We ran LAK on r²SCAN geometries on an O atom (bonded to 2 In, 1 Ga and 1 Zn; 3.64 Å from the defect) at interstitial H (charge -1; as a hydroxyl; nearest metals Zn at 2.4 Å, In at 2.5 Å, In at 2.5 Å, Ga at 2.7 Å and Ga at 2.7 Å) in amorphous indium gallium zinc oxide with an atomic ratio of In:Ga:Zn = 2:3:1 (remark: such values missed their lab check; a learned potential made the glass; metals trap two of the electrons, and in HSE06 such forms are almost never as stable as charge +1) and found that its ¹⁷O quadrupole coupling constant (C_Q) is -2.51 MHz.

We ran r2SCAN on vacancy-mediated migration of Ir in titanium monosilicide (TiSi) (Pnma) (on the Si site, paired with a V_Si, axes b < c < a) (remark: this method missed its lab check; an upper bound) and found that its activation energy of diffusion at a fixed vacancy concentration is 2.56 eV.

When an unsupported 8-cation-layer (011) slab cleaved from ferroelectric o-ZrO2 (Pca21) (polar axis along c, 3 H2O adsorbed on each surface and 1 H⁺ transferred from the positive to the negative surface per 38 Å² cell) is calculated with r²SCAN+rVV10 (remark: not checked against measurements), the cation layer 1–2 spacing change vs. bulk (layer 1 at the positive polar face) is -8.3 %, the cation layer 2–3 spacing change vs. bulk (layer 1 at the positive polar face) is 1.9 %, the cation layer 3–4 spacing change vs. bulk (layer 1 at the positive polar face) is -1.6 %, the cation layer 4–5 spacing change vs. bulk (layer 1 at the positive polar face) is 0.6 % and the cation layer 5–6 spacing change vs. bulk (layer 1 at the positive polar face) is -0.6 %.

We ran r2SCAN on Ti impurity at the coincidence-matched Ir(111)/Ta(110) (bcc) heterointerface (substitutional solute, most open Ir site, 0.77 nm² of interface per solute atom, 6:5 commensurate surface cells, in-plane rotation 19.5°, tantalum strained 0.8% and -1.3%) (remark: not checked against measurements; an idealized interface, with no sites tried inside the Ta) and found that its E_seg relative to a substitutional site in bulk Ir (negative if bound) is 1.28 eV.